{"compound": "Cs3NbO2(O2)2", "space_group": "P-42m", "method": "r²SCAN", "calculated energy gap [eV]": 3.14}